Calculated properties

According to DFT-PBEsol, Mo2Zr2C3Si [P63mc] (uniaxial [0001] strain of -2%) has a N(E) within ~0.4 eV of EF of 0.358 states/eV per atom, an E(ε) − E(0) of 4.599 meV per atom and a uniaxial stress (tension positive) of -5.687 GPa.

According to DFT-PBE, Ni7AuIn4 [P-6m2] has a N(E) within ~0.4 eV of EF of 0.690 states/eV per atom.

According to BLYP, TiZr2N3 [C2/m] (C2/m-ordered, unlike-pair fraction 50%) has a N(E) within ~0.4 eV of EF of 0.410 states/eV per atom.

According to DFT-PBEsol, molybdenum digermanide (MoGe2) [Pnma] has a N(E) within ~0.4 eV of EF of 0.149 states/eV per atom.

At the PBE+D3(BJ) level, VMo3S4Se4 [P3m1] ((0001)-plane biaxial strain: +1%, cell clamped out of plane) shows a N(E) within ~0.4 eV of EF of 0.142 states/eV per atom, a near-EF spin polarization of -21.48 %, a largest on-site spin moment of 0.789 Bohr magnetons, an E(ε) − E(0) of 2.632 meV per atom and a ⟨σ∥⟩ (tension positive) of 2.328 GPa.

According to DFT-PBEsol, SnInAg9Au [P4mm] has a N(E) within ~0.4 eV of EF of 0.285 states/eV per atom.

According to LAK, NiCdAg3Se4 [P-43m] (NM calculation) has a N(E) within ~0.4 eV of EF of 0.754 states/eV per atom.

According to DFT (LDA), SnSTe [P-6m2] has a N(E) within ~0.4 eV of EF of 0.558 states/eV per atom.

At the DFT (LDA) level, WMoSe6 [P21] shows a N(E) within ~0.4 eV of EF of 0.422 states/eV per atom.

According to DFT-PBE, Ta3Al4C6 [R-3m] has a N(E) within ~0.4 eV of EF of 0.217 states/eV per atom.

At the AM05 level, Sb2GaP2As [Cm] (at the lattice parameters of In2GaP2As) shows a N(E) within ~0.4 eV of EF of 0.361 states/eV per atom.

According to DFT-PBE, CuMgCaS3 [P-6] (remark: doubtful) has a N(E) within ~0.4 eV of EF of 0.513 states/eV per atom.